Computed values

| compound | symmetry | case | method | remark | result |
|---|---|---|---|---|---|
| BeZnTe2 | Cm, No. 8 | - | PET-OMAD-S (machine-learned potential) | - | atomic volume 25 A^3/atom |
| TiNb3C2N2 | P4/mmm, No. 123 | - | PET-OMat-S (machine-learned potential) | - | elastic stiffness constant C44 118.2 GPa; Voigt-Reuss-Hill Poisson ratio ν_VRH 0.274; longitudinal wave speed cL in a polycrystal 8.158 km s⁻¹; polycrystalline transverse sound velocity 4.553 km s⁻¹; elastic Debye temperature θD 679.8 K |
| YClI2 | C2/m, No. 12 | - | r2SCAN+D3(BJ) | - | orientationally averaged effective hole mass (harmonic average) 1.030 mₑ; maximum zone-centre phonon frequency ω_max of the modelled cell 256.6 cm-1 |
| Na4ZnAsP | R3m | - | PET-OMat-S (machine-learned potential) | - | B0 23 GPa |
| ZrFePt2 | C2/m | - | HISS | doubtful | atomic volume 16 A^3/atom |
| Cd4SbAsBr2 | I-4, No. 82 | - | PET-OMat-S (machine-learned potential) | - | elastic stiffness constant C44 8.13 GPa; Voigt-Reuss-Hill Poisson ratio ν_VRH 0.364 |
| CoPt7Ge2 | Cm, No. 8 | - | r2SCAN+rVV10 | - | E_f -0.2 eV/atom |
| CaIrSi3 | I4mm, No. 107 | - | vdW-DF-cx | - | electronic density of states near the Fermi level (within about 0.2 eV) 0.378 states/eV per atom |
| CaGeN | P4/nmm, No. 129 | +3% axial strain in the [001] direction | mTASK | - | calculated band-gap energy 0.0 eV |
| NiPtAl4 | P4/mmm, No. 123 | - | r²SCAN | - | electronic density of states near the Fermi level (within about 0.4 eV) 0.399 states/eV per atom; mixing energy relative to PtAl2 and NiAl2 in the Fm-3m structure 5.596 meV atom⁻¹ |
| ZrSn3S7Se | P3m1 | - | optB88-vdW | - | E_f -0.8 eV/atom |
| Ti2N (dititanium nitride) | P-3m1, No. 164 | - | BEEF-vdW | - | ρλ perpendicular to the c-axis 8.755 10⁻¹⁶ Ω m²; ρ × λ parallel to the c axis 7.292 10⁻¹⁶ Ω m² |